compound  symmetry  case  theory  remark  ΔE_sub [eV]
rock-salt InP  Fm-3m  As substituting for P, 1 in 27  optB88-vdW  doubtful: it includes the strain energy of another functional's geometry  -0.1
Zn4Se3Te  #25  bismuth-for-tellurium substitution (Bi_Te), 1 in 4  PET-OMat-S+D3(BJ) (machine-learned potential)  -  1.5
Li2YScSe4  P2/m  Hf substituting for Sc, 1 in 4  r2SCAN+rVV10  -  1.7
In7As5Sb2  #12  tin-for-antimony substitution (Sn_Sb), 1 in 4  PBEsol  -  0.1
Cu3SbS4  Pmn21  F substituting for S (site 3 of 3), 1 in 16  PBEsol  -  -1.8
B2 RuSi  -  hafnium-for-ruthenium substitution (Hf_Ru), 1 in 16  LAK  doubtful: it includes the strain energy of another functional's geometry  2.9
HfTiNiSi2  I-4m2  Sc substituting for Hf, 1 in 5  HSE06  -  -0.6
CsSbF4  #5  chlorine-for-fluorine substitution (Cl_F) (1-fold site), 1 in 16  SevenNet-0 (machine-learned potential)  -  1.9
Sc8P3S4O  #166  carbon-for-phosphorus substitution (C_P), 1 in 6  vdW-DF2  doubtful: it includes the strain energy of another functional's geometry  0.8
Ru5PdGa6  #12  zinc-for-gallium substitution (Zn_Ga) (next to 6 Ga, 1 Pd and 7 Ru), 1 in 12  r²SCAN  -  0.7
Ta2W2S7Te  P1  Nb substituting for Ta (4-fold site), 1 in 4  rVV10  doubtful: it relaxed to a cell whose proportions differ from the given one's by over 8%  -0.2
chalcopyrite CuBSe2  -  iodine-for-selenium substitution (I_Se), 1 in 16  HSE06  -  2.6
RhPd7  Fm-3m  Pt substituting for Rh, 1 in 4  r²SCAN  doubtful: it includes the strain energy of another functional's geometry  -0.5
Hf4O  #221  titanium-for-hafnium substitution (Ti_Hf) (14-fold site), 1 in 32  HSE06  doubtful: it includes the strain energy of another functional's geometry  0.1
GaAl2AsSb2  #156  zinc-for-aluminum substitution (Zn_Al) (site 1 of 4), 1 in 16  HSE06  doubtful: it includes the strain energy of another functional's geometry  1.0
rhombohedral BaBiO3  -  manganese-for-bismuth substitution (Mn_Bi) (site 2 of 2), 1 in 6  r²SCAN  -  -2.3